First-principles data

The F-Y pair (F_{O}–Y_{Zr}) in monoclinic ZrO₂ (charge +1, spin 1/2, on the O site with 3 Zr at a mean 2.09 Å, about C1 symmetry, nucleus: Y with 6 O at 2.17 to 2.40 Å and 1 F at 2.23 Å, part of the defect, 2.4 Å from the atom with the most spin) was studied in DD-PBE0 on HSE06 geometries (remark: the isotropic part lacks core polarization), where its isotropic hyperfine constant a of yttrium-89 equals 1.78 MHz and its A_dip(⁸⁹Y) (A∥ = A_iso + 2A_dip) equals -0.75 MHz.